{"compound": "CdHgTe₂(11-20) slab", "space_group": "P3m1", "system": "9.2 Å thick film", "method": "PBEsol+D3(BJ)", "remark": "doubtful: it includes the strain energy of another functional's geometry", "surface energy [J/m²]": 0.4}
{"compound": "LaNbGe₃", "space_group": "P6₃/mmc", "method": "optB88-vdW", "remark": "doubtful: it includes the strain energy of another functional's geometry", "formation energy [eV per atom]": -0.6}
{"compound": "hcp Zn(0001) slab", "system": "9.8 Å thick film", "method": "GGA-PBE", "surface energy [J/m²]": 0.3, "expt.": "surface energy = 0.575 J/m² (hcp, single crystal, (0001) face, cleavage)"}
{"compound": "Mg₃Sc", "space_group": "Imm2", "method": "DFT-LDA", "density of states within about 0.4 eV of the Fermi level [states/eV per atom]": 0.922}